Computed values

According to r2SCAN+SOC, the (11-20) facet of hexagonal Ti2PtAgAl2 (P-6m2) (4.4-Å-thick slab) (remark: doubtful: it includes the strain energy of another functional's geometry) has a surface energy per unit area of 1.7 J/m2.
According to DFT (r2SCAN), the (110) facet of tetragonal ordered LaP0.2Sb0.8 (I4/mmm) (12.7-Å-thick slab) has a surface energy per unit area of 0.5 J/m2.
At the DFT (r2SCAN) level, the (110) facet of tetragonal Sc3Rh2Ag (P4/mmm) (4.5-Å-thick slab) shows a surface energy per unit area of 1.4 J/m2.
According to optB88-vdW, the (11-20) facet of hexagonal NaBC (P63/mmc) (8.4-Å-thick slab) (remark: doubtful: it includes the strain energy of another functional's geometry) has a surface energy per unit area of 1.7 J/m2.
At the DFT (PBEsol) level, the (100) facet of orthorhombic YScGa (Pnma) (7.6-Å-thick slab) shows a surface energy per unit area of 1.4 J/m2.
According to DFT (PBEsol), the (100) facet of tetragonal BaMg2AgSi (I4mm) (6.8-Å-thick slab) has a surface energy per unit area of 0.9 J/m2.
According to r2SCAN+D3(BJ)-ATM, the (010) facet of monoclinic MgCdZn2Se4 (Cm) (10.3-Å-thick slab) (remark: doubtful: it includes the strain energy of another functional's geometry) has a surface energy per unit area of 0.5 J/m2.
According to DFT (LDA), the (100) facet of orthorhombic Sc2Co2Si (Immm) (7.5-Å-thick slab) (remark: doubtful: it includes the strain energy of another functional's geometry) has a surface energy per unit area of 2.1 J/m2.